DFT results

At the DFT-HSE06 level, the (110) surface of Sr3Cu2In4 (C2/m) (4.3 Å film) (remark: doubtful: it includes the strain energy of another functional's geometry) shows a surface energy of 0.65 J/m2.

At the DFT-HSE06 level, a Te dopant on a Ge site in cubic antiperovskite Ca3GeO (Pm-3m, cubic) (1 in every 8 substituted) (remark: doubtful: differences from other cells or methods may come from unequal k-meshes, smearings or other settings) shows a substitution energy of 0.19 eV.

At the PET-OMat-S (machine-learned potential) level, RhPd4Ni4 (I4/mmm, tetragonal) shows a volume of 13.3 Å³/atom.

According to BLYP, a neutral Na vacancy (site 1 of 2) in Na2ScSbTe4 (P2/m, monoclinic) (32-atom cell, μi = μi(pure element)) (remark: doubtful: it includes the strain energy of another functional's geometry) has a formation energy of 1.82 eV.

According to SevenNet-l3i5 (machine-learned potential), an In dopant on a Sc site (8-fold site) in Sc5Si3 (P6_3/mcm, hexagonal) (1 in every 30 substituted) has a substitution energy of 1.55 eV.

According to DFT-r2SCAN, Zr5Se3S (Cm, monoclinic) has a volume of 21.8 Å³/atom.

According to DFT-PBEsol, a Fe dopant on a vanadium site in Mg2VRh5B2 (P4/mbm, tetragonal) (1 in every 4 substituted) has a substitution energy of 0.47 eV.

At the DFT (LDA) level, the (010) surface plane of calcium hexafluorotitanate (CaTiF6) (C2/m, monoclinic) (slab thickness = 11.6 Å) shows a calculated band gap of 3.89 eV.

At the SG4 level, a neutral Al-on-Sb antisite in Ga3AlAs2Sb2 (C2) (48-atom cell, from the pure elements) (remark: doubtful) shows a formation energy of 1.79 eV.

According to DFT-r2SCAN, the (0001) surface plane of americium(III) chloride (AmCl3) (P6_3/m, hexagonal) (slab thickness = 4.1 Å) has an ionization potential of 6.54 eV.

At the DFT-r2SCAN level, the Ru2Ni3Cu2(11-20) surface (R3m, rhombohedral) (slab thickness = 3.9 Å) (remark: doubtful) shows a work function of 4.31 eV.

At the r2SCAN+rVV10 level, Co3PtNi2 (C2/m, monoclinic) (remark: doubtful: it includes the strain energy of another functional's geometry) shows a formation energy of -0.02 eV/atom.